PBEsol run on TaNbSi in P3m1 finished: ρ × λ (directional average) = 12.63 10⁻¹⁶ Ω m², basal-plane resistivity scaling figure of merit (ρ0λ) = 11.25 10⁻¹⁶ Ω m², ρ0 × λ (∥ c) = 16.71 10⁻¹⁶ Ω m², VRH Poisson's ratio = 0.394, aggregate compressional wave velocity VP = 4.796 km/s, aggregate shear-wave velocity VS = 2.009 km/s
PBEsol run on RuIrGeV in P4mm finished: ρ × λ (directional average) = 7.375 10⁻¹⁶ Ω m², basal-plane resistivity scaling figure of merit (ρ0λ) = 7.346 10⁻¹⁶ Ω m², ρ0 × λ (∥ c) = 7.434 10⁻¹⁶ Ω m², VRH Poisson's ratio = 0.350, aggregate compressional wave velocity VP = 5.419 km/s, aggregate shear-wave velocity VS = 2.602 km/s
r2SCAN run on rhombohedral antimony, (10-10) in-plane biaxial strain of +1% finished: ρ × λ (directional average) = 127.4 10⁻¹⁶ Ω m², strain energy = 1.183 meV/atom, average in-plane stress (σxx + σyy)/2 (tensile > 0) = 0.559 GPa
PBE run on K in Fm-3m finished: ρ × λ (directional average) = 20.15 10⁻¹⁶ Ω m²
PBEsol run on TiRhAl2 in P4/mmm finished: ρ × λ (directional average) = 9.868 10⁻¹⁶ Ω m², basal-plane resistivity scaling figure of merit (ρ0λ) = 8.576 10⁻¹⁶ Ω m², ρ0 × λ (∥ c) = 14.13 10⁻¹⁶ Ω m², VRH Poisson's ratio = 0.309, aggregate compressional wave velocity VP = 6.524 km/s, aggregate shear-wave velocity VS = 3.431 km/s
PBEsol run on MoRuCo2 in P4/mmm, using the TaRuCo2 cell parameters finished: ρ × λ (directional average) = 8.481 10⁻¹⁶ Ω m², basal-plane resistivity scaling figure of merit (ρ0λ) = 9.757 10⁻¹⁶ Ω m², ρ0 × λ (∥ c) = 6.722 10⁻¹⁶ Ω m²
PBEsol run on AlTaCN in P3m1 finished: ρ × λ (directional average) = 18.34 10⁻¹⁶ Ω m², basal-plane resistivity scaling figure of merit (ρ0λ) = 15.56 10⁻¹⁶ Ω m², ρ0 × λ (∥ c) = 28.55 10⁻¹⁶ Ω m², VRH Poisson's ratio = 0.324, aggregate compressional wave velocity VP = 6.257 km/s, aggregate shear-wave velocity VS = 3.194 km/s
PBEsol run on Ti2RuAl in P3m1 finished: ρ × λ (directional average) = 11.80 10⁻¹⁶ Ω m², basal-plane resistivity scaling figure of merit (ρ0λ) = 9.329 10⁻¹⁶ Ω m², ρ0 × λ (∥ c) = 25.16 10⁻¹⁶ Ω m², VRH Poisson's ratio = 0.328, aggregate compressional wave velocity VP = 5.972 km/s, aggregate shear-wave velocity VS = 3.021 km/s
r2SCAN run on TaNbC2 in P-6m2 finished: ρ × λ (directional average) = 7.329 10⁻¹⁶ Ω m², basal-plane resistivity scaling figure of merit (ρ0λ) = 6.238 10⁻¹⁶ Ω m², ρ0 × λ (∥ c) = 11.28 10⁻¹⁶ Ω m², VRH Poisson's ratio = 0.322, aggregate compressional wave velocity VP = 6.476 km/s, aggregate shear-wave velocity VS = 3.322 km/s
PBEsol run on Nb2RuCu in I4/mmm finished: ρ × λ (directional average) = 7.695 10⁻¹⁶ Ω m², basal-plane resistivity scaling figure of merit (ρ0λ) = 7.611 10⁻¹⁶ Ω m², ρ0 × λ (∥ c) = 7.868 10⁻¹⁶ Ω m², VRH Poisson's ratio = 0.399
PBEsol run on TiTaW2 in P4mm finished: ρ × λ (directional average) = 5.687 10⁻¹⁶ Ω m², basal-plane resistivity scaling figure of merit (ρ0λ) = 5.157 10⁻¹⁶ Ω m², ρ0 × λ (∥ c) = 7.158 10⁻¹⁶ Ω m², VRH Poisson's ratio = 0.344, aggregate compressional wave velocity VP = 4.583 km/s, aggregate shear-wave velocity VS = 2.232 km/s
PBEsol run on Li3Au in Fm-3m, ε_[001] = -3%, uniaxial (remark: doubtful: the differences between the cells may be largely numerical noise or rounding) finished: ρ × λ (directional average) = 12.01 10⁻¹⁶ Ω m², basal-plane resistivity scaling figure of merit (ρ0λ) = 11.88 10⁻¹⁶ Ω m², ρ0 × λ (∥ c) = 12.28 10⁻¹⁶ Ω m²
PBEsol run on TaMoC2 in P-3m1 finished: ρ × λ (directional average) = 8.985 10⁻¹⁶ Ω m², basal-plane resistivity scaling figure of merit (ρ0λ) = 8.841 10⁻¹⁶ Ω m², ρ0 × λ (∥ c) = 9.286 10⁻¹⁶ Ω m², VRH Poisson's ratio = 0.246, aggregate compressional wave velocity VP = 7.278 km/s, aggregate shear-wave velocity VS = 4.225 km/s
PBEsol run on AgCuAl in P3m1 finished: ρ × λ (directional average) = 9.029 10⁻¹⁶ Ω m², basal-plane resistivity scaling figure of merit (ρ0λ) = 8.984 10⁻¹⁶ Ω m², ρ0 × λ (∥ c) = 9.120 10⁻¹⁶ Ω m², VRH Poisson's ratio = 0.353, aggregate compressional wave velocity VP = 4.789 km/s, aggregate shear-wave velocity VS = 2.283 km/s
PBEsol run on AlZrC2 in R-3m finished: ρ × λ (directional average) = 7.805 10⁻¹⁶ Ω m², basal-plane resistivity scaling figure of merit (ρ0λ) = 7.398 10⁻¹⁶ Ω m², ρ0 × λ (∥ c) = 8.770 10⁻¹⁶ Ω m², VRH Poisson's ratio = 0.318, aggregate compressional wave velocity VP = 7.802 km/s, aggregate shear-wave velocity VS = 4.030 km/s
PBEsol run on WGeC2 in R3m finished: ρ × λ (directional average) = 15.42 10⁻¹⁶ Ω m², basal-plane resistivity scaling figure of merit (ρ0λ) = 13.77 10⁻¹⁶ Ω m², ρ0 × λ (∥ c) = 20.27 10⁻¹⁶ Ω m², VRH Poisson's ratio = 0.305, aggregate compressional wave velocity VP = 5.884 km/s, aggregate shear-wave velocity VS = 3.119 km/s
PBEsol run on Ru2RhAg in P3m1 finished: ρ × λ (directional average) = 5.885 10⁻¹⁶ Ω m², basal-plane resistivity scaling figure of merit (ρ0λ) = 4.785 10⁻¹⁶ Ω m², ρ0 × λ (∥ c) = 10.90 10⁻¹⁶ Ω m², VRH Poisson's ratio = 0.311, aggregate compressional wave velocity VP = 5.621 km/s, aggregate shear-wave velocity VS = 2.945 km/s
PBEsol run on TiTaMo2 in P4mm finished: ρ × λ (directional average) = 6.095 10⁻¹⁶ Ω m², basal-plane resistivity scaling figure of merit (ρ0λ) = 5.691 10⁻¹⁶ Ω m², ρ0 × λ (∥ c) = 7.101 10⁻¹⁶ Ω m², VRH Poisson's ratio = 0.328, aggregate compressional wave velocity VP = 5.325 km/s, aggregate shear-wave velocity VS = 2.694 km/s
PBEsol run on WCo2Al in P4/mmm finished: ρ × λ (directional average) = 12.47 10⁻¹⁶ Ω m², basal-plane resistivity scaling figure of merit (ρ0λ) = 11.94 10⁻¹⁶ Ω m², ρ0 × λ (∥ c) = 13.72 10⁻¹⁶ Ω m², VRH Poisson's ratio = 0.255, aggregate compressional wave velocity VP = 6.213 km/s, aggregate shear-wave velocity VS = 3.565 km/s
PBEsol run on Nb2Si in P-3m1 finished: ρ × λ (directional average) = 11.02 10⁻¹⁶ Ω m², basal-plane resistivity scaling figure of merit (ρ0λ) = 10.14 10⁻¹⁶ Ω m², ρ0 × λ (∥ c) = 13.35 10⁻¹⁶ Ω m², VRH Poisson's ratio = 0.377, aggregate compressional wave velocity VP = 5.651 km/s, aggregate shear-wave velocity VS = 2.509 km/s
PBEsol run on TiMoGe in P3m1 finished: ρ × λ (directional average) = 16.71 10⁻¹⁶ Ω m², basal-plane resistivity scaling figure of merit (ρ0λ) = 16.24 10⁻¹⁶ Ω m², ρ0 × λ (∥ c) = 17.72 10⁻¹⁶ Ω m², VRH Poisson's ratio = 0.424, aggregate compressional wave velocity VP = 5.043 km/s, aggregate shear-wave velocity VS = 1.829 km/s
PBEsol run on NiRhAl2 in P4/mmm, using the TiRhAl2 cell parameters finished: ρ × λ (directional average) = 9.912 10⁻¹⁶ Ω m², basal-plane resistivity scaling figure of merit (ρ0λ) = 13.93 10⁻¹⁶ Ω m², ρ0 × λ (∥ c) = 6.286 10⁻¹⁶ Ω m²
PBEsol run on MoSiC2 in P-4m2 finished: ρ × λ (directional average) = 7.952 10⁻¹⁶ Ω m², basal-plane resistivity scaling figure of merit (ρ0λ) = 7.469 10⁻¹⁶ Ω m², ρ0 × λ (∥ c) = 9.132 10⁻¹⁶ Ω m², VRH Poisson's ratio = 0.380, aggregate compressional wave velocity VP = 7.413 km/s, aggregate shear-wave velocity VS = 3.260 km/s
AM05 run on nickel monoaluminide in P4/mmm, using the NiCu cell parameters finished: ρ × λ (directional average) = 8.359 10⁻¹⁶ Ω m², basal-plane resistivity scaling figure of merit (ρ0λ) = 11.34 10⁻¹⁶ Ω m², ρ0 × λ (∥ c) = 5.478 10⁻¹⁶ Ω m²
PBEsol run on VNbCB in P3m1 finished: ρ × λ (directional average) = 7.790 10⁻¹⁶ Ω m², basal-plane resistivity scaling figure of merit (ρ0λ) = 7.842 10⁻¹⁶ Ω m², ρ0 × λ (∥ c) = 7.687 10⁻¹⁶ Ω m², VRH Poisson's ratio = 0.261, aggregate compressional wave velocity VP = 8.542 km/s, aggregate shear-wave velocity VS = 4.858 km/s
PBEsol run on NiAgRu2 in P4/mmm finished: ρ × λ (directional average) = 5.440 10⁻¹⁶ Ω m², basal-plane resistivity scaling figure of merit (ρ0λ) = 4.855 10⁻¹⁶ Ω m², ρ0 × λ (∥ c) = 7.170 10⁻¹⁶ Ω m², VRH Poisson's ratio = 0.339, aggregate compressional wave velocity VP = 5.593 km/s, aggregate shear-wave velocity VS = 2.758 km/s
PBEsol run on ZrWC2 in P-6m2 finished: ρ × λ (directional average) = 24.77 10⁻¹⁶ Ω m², basal-plane resistivity scaling figure of merit (ρ0λ) = 36.33 10⁻¹⁶ Ω m², ρ0 × λ (∥ c) = 15.14 10⁻¹⁶ Ω m², VRH Poisson's ratio = 0.281, aggregate compressional wave velocity VP = 6.846 km/s, aggregate shear-wave velocity VS = 3.780 km/s
PBE run on IrCu in P4/mmm finished: ρ × λ (directional average) = 4.518 10⁻¹⁶ Ω m², basal-plane resistivity scaling figure of merit (ρ0λ) = 4.071 10⁻¹⁶ Ω m², ρ0 × λ (∥ c) = 5.789 10⁻¹⁶ Ω m², VRH Poisson's ratio = 0.356, aggregate compressional wave velocity VP = 4.527 km/s, aggregate shear-wave velocity VS = 2.138 km/s
r2SCAN run on AlB2-type molybdenum diboride finished: ρ × λ (directional average) = 5.133 10⁻¹⁶ Ω m², basal-plane resistivity scaling figure of merit (ρ0λ) = 5.496 10⁻¹⁶ Ω m², ρ0 × λ (∥ c) = 4.534 10⁻¹⁶ Ω m², VRH Poisson's ratio = 0.265, aggregate compressional wave velocity VP = 8.560 km/s, aggregate shear-wave velocity VS = 4.842 km/s
PBEsol run on TiHfC2 in P4/mmm finished: ρ × λ (directional average) = 24.79 10⁻¹⁶ Ω m², basal-plane resistivity scaling figure of merit (ρ0λ) = 25.31 10⁻¹⁶ Ω m², ρ0 × λ (∥ c) = 23.82 10⁻¹⁶ Ω m², VRH Poisson's ratio = 0.205, aggregate compressional wave velocity VP = 7.309 km/s, aggregate shear-wave velocity VS = 4.454 km/s
PBEsol run on AgCu2Al in P-3m1 finished: ρ × λ (directional average) = 9.251 10⁻¹⁶ Ω m², basal-plane resistivity scaling figure of merit (ρ0λ) = 8.468 10⁻¹⁶ Ω m², ρ0 × λ (∥ c) = 11.35 10⁻¹⁶ Ω m², VRH Poisson's ratio = 0.346, aggregate compressional wave velocity VP = 4.896 km/s, aggregate shear-wave velocity VS = 2.374 km/s
PBEsol run on Ti2CO in R-3m finished: ρ × λ (directional average) = 8.402 10⁻¹⁶ Ω m², basal-plane resistivity scaling figure of merit (ρ0λ) = 6.568 10⁻¹⁶ Ω m², ρ0 × λ (∥ c) = 19.02 10⁻¹⁶ Ω m², VRH Poisson's ratio = 0.247, aggregate compressional wave velocity VP = 9.126 km/s, aggregate shear-wave velocity VS = 5.288 km/s